Relaxed structures from a DFT study of Co on Ge's site in Ge (Fd-3m); at the measured lattice

They can include metastable forms, forms that only their symmetry keeps from distorting, and reference structures, such as a clean host or a free molecule. Many lattices were held, and may come from another functional. Learned potentials proposed many of the starting structures, and made any amorphous part.

A supercell with the defect (1 Co and 215 Ge atoms, charge -1, net moment 2 μB), relaxed in HSE06:
216
Lattice="-16.9712 0.0001 0 -0.0001 16.9732 0 0 0 -16.9735" pbc="T T T"
Ge -16.27 0.706 -16.27
Ge -10.606 0.708 -16.267
Ge -4.952 0.711 -16.264
Ge -13.438 3.537 -16.264
Ge -7.783 3.531 -16.265
Ge -2.12 3.544 -16.267
Ge -16.264 6.378 -16.264
Ge -10.603 6.362 -16.264
Ge -4.955 6.36 -16.268
Ge -13.437 9.183 -16.268
Ge -7.771 9.195 -16.267
Ge -2.064 9.251 -16.321
Ge -16.286 11.999 -16.338
Ge -10.608 12.016 -16.27
Ge -4.937 12.023 -16.264
Ge -7.778 14.849 -16.264
Ge -2.132 14.849 -16.269
Ge -13.432 14.856 -16.271
Ge -12.025 2.119 -14.854
Ge -0.708 2.126 -14.854
Ge -14.854 4.955 -14.856
Ge -12.017 7.779 -14.853
Ge -0.746 7.785 -14.868
Ge -14.875 10.605 -14.885
Ge -9.189 10.608 -14.854
Ge -3.531 10.569 -14.869
Ge -12.026 13.433 -14.859
Ge -6.36 13.432 -14.856
Ge -0.711 13.411 -14.885
Ge -14.854 16.261 -14.859
Ge -9.196 16.262 -14.854
Ge -3.535 16.269 -14.854
Ge -6.365 2.124 -14.85
Ge -9.19 4.949 -14.85
Ge -3.538 4.954 -14.849
Ge -6.361 7.777 -14.849
Ge -16.276 9.184 -13.456
Ge -2.132 12.009 -13.456
Ge -13.441 0.702 -13.439
Ge -7.78 0.704 -13.438
Ge -2.125 0.711 -13.436
Ge -16.265 3.539 -13.436
Ge -10.611 3.534 -13.438
Ge -4.95 3.536 -13.434
Ge -13.439 6.365 -13.439
Ge -7.779 6.365 -13.435
Ge -2.117 6.359 -13.435
Ge -10.603 9.19 -13.435
Ge -4.956 9.199 -13.435
Ge -13.447 12.016 -13.45
Ge -7.776 12.021 -13.436
Ge -16.271 14.84 -13.45
Ge -10.612 14.846 -13.439
Ge -4.95 14.848 -13.439
Ge -14.854 2.12 -12.026
Ge -9.193 2.121 -12.025
Ge -3.536 2.126 -12.017
Ge -0.711 4.947 -12.018
Ge -12.024 4.952 -12.025
Ge -6.36 4.955 -12.02
Ge -14.854 7.782 -12.031
Ge -9.188 7.779 -12.017
Ge -3.536 7.78 -12.031
Ge -12.026 10.604 -12.03
Ge -6.368 10.604 -12.018
Ge -0.707 10.608 -12.034
Ge -14.857 13.43 -12.031
Ge -9.195 13.433 -12.026
Ge -3.533 13.433 -12.03
Ge -12.026 16.261 -12.027
Ge -6.363 16.263 -12.025
Ge -0.712 16.261 -12.03
Ge -16.265 0.7 -10.61
Ge -10.61 0.704 -10.61
Ge -4.95 0.705 -10.606
Ge -13.438 3.535 -10.608
Ge -7.778 3.537 -10.608
Ge -2.121 3.537 -10.6
Ge -16.268 6.368 -10.611
Ge -10.61 6.364 -10.606
Ge -4.945 6.37 -10.605
Ge -13.443 9.192 -10.61
Ge -7.778 9.195 -10.6
Ge -2.121 9.194 -10.616
Ge -16.27 12.017 -10.609
Ge -10.614 12.022 -10.611
Ge -4.947 12.019 -10.611
Ge -13.44 14.847 -10.612
Ge -7.78 14.849 -10.608
Ge -2.123 14.844 -10.61
Ge -12.023 2.12 -9.196
Ge -6.362 2.124 -9.193
Ge -0.71 2.122 -9.196
Ge -14.851 4.956 -9.197
Ge -9.19 4.952 -9.193
Ge -3.534 4.957 -9.189
Ge -12.024 7.781 -9.194
Ge -6.358 7.781 -9.189
Ge -0.706 7.787 -9.194
Ge -14.854 10.608 -9.193
Ge -9.193 10.605 -9.196
Ge -3.529 10.61 -9.194
Ge -12.029 13.433 -9.196
Ge -6.359 13.435 -9.197
Ge -0.708 13.433 -9.193
Ge -14.854 16.258 -9.196
Ge -9.194 16.264 -9.196
Ge -3.534 16.263 -9.195
Ge -13.438 0.701 -7.783
Ge -7.779 0.707 -7.778
Ge -2.12 0.711 -7.783
Ge -16.262 3.539 -7.778
Ge -10.607 3.536 -7.778
Ge -4.948 3.541 -7.776
Ge -13.44 6.367 -7.775
Ge -7.774 6.367 -7.776
Ge -2.119 6.371 -7.772
Ge -16.267 9.195 -7.771
Ge -10.604 9.195 -7.782
Ge -4.944 9.197 -7.772
Ge -13.441 12.021 -7.774
Ge -7.776 12.024 -7.779
Ge -2.12 12.02 -7.771
Ge -16.266 14.846 -7.774
Ge -10.613 14.849 -7.783
Ge -4.948 14.847 -7.776
Ge -14.85 2.12 -6.37
Ge -9.191 2.123 -6.364
Ge -3.533 2.127 -6.365
Ge -12.02 4.953 -6.365
Ge -6.36 4.955 -6.362
Ge -0.706 4.956 -6.36
Ge -14.85 7.782 -6.358
Ge -9.187 7.782 -6.364
Ge -12.016 10.607 -6.37
Ge -6.359 10.61 -6.36
Ge -0.706 10.61 -6.354
Ge -14.856 13.431 -6.356
Ge -9.194 13.438 -6.37
Ge -3.533 13.438 -6.358
Ge -12.026 16.262 -6.366
Ge -6.362 16.267 -6.365
Ge -0.709 16.272 -6.37
Ge -3.524 7.791 -6.348
Ge -16.265 0.708 -4.952
Ge -10.61 0.704 -4.952
Ge -13.437 3.534 -4.953
Ge -13.429 9.198 -4.953
Ge -10.606 12.022 -4.952
Ge -7.782 14.851 -4.953
Ge -2.117 14.858 -4.953
Ge -4.948 0.711 -4.949
Ge -7.775 3.54 -4.948
Ge -2.121 3.542 -4.945
Ge -16.266 6.375 -4.935
Ge -10.603 6.367 -4.949
Ge -4.945 6.37 -4.944
Ge -7.773 9.195 -4.945
Ge -2.11 9.206 -4.917
Ge -16.267 12.021 -4.925
Ge -4.943 12.022 -4.937
Ge -13.44 14.847 -4.947
Ge -12.02 2.123 -3.539
Ge -6.359 2.128 -3.535
Ge -0.705 2.123 -3.534
Ge -14.845 4.95 -3.537
Ge -9.187 4.955 -3.535
Ge -3.528 4.96 -3.53
Ge -12.021 7.777 -3.539
Ge -6.355 7.787 -3.53
Ge -0.673 7.815 -3.494
Ge -14.852 10.579 -3.527
Ge -9.191 10.61 -3.535
Ge -3.502 10.644 -3.496
Ge -12.02 13.434 -3.536
Ge -6.365 13.442 -3.538
Ge -0.738 13.435 -3.525
Ge -14.853 16.267 -3.536
Ge -9.192 16.268 -3.539
Ge -3.538 16.266 -3.539
Ge -13.437 0.708 -2.124
Ge -7.783 0.714 -2.122
Ge -2.122 0.704 -2.12
Ge -16.267 3.541 -2.118
Ge -10.601 3.531 -2.122
Ge -4.947 3.543 -2.118
Ge -13.421 6.349 -2.12
Ge -7.772 6.368 -2.119
Ge -2.119 6.386 -2.111
Ge -10.61 9.193 -2.12
Ge -4.928 9.197 -2.112
Ge -13.439 12.021 -2.129
Ge -7.774 12.019 -2.118
Ge -16.266 14.848 -2.13
Ge -10.606 14.85 -2.124
Ge -4.967 14.867 -2.12
Ge -16.265 9.255 -2.031
Ge -2.065 12.021 -2.031
Ge -14.85 2.124 -0.709
Ge -9.193 2.122 -0.706
Ge -3.532 2.126 -0.707
Ge -12.012 4.944 -0.706
Ge -6.368 4.947 -0.702
Ge -0.705 4.96 -0.707
Ge -14.839 7.768 -0.732
Ge -9.189 7.783 -0.707
Ge -3.527 7.789 -0.669
Ge -12.029 10.607 -0.71
Ge -6.354 10.61 -0.707
Co -0.707 10.609 -0.719
Ge -14.848 13.44 -0.709
Ge -9.191 13.437 -0.709
Ge -3.549 13.449 -0.733
Ge -12.017 16.27 -0.711
Ge -6.372 16.276 -0.706
Ge -0.708 16.258 -0.71
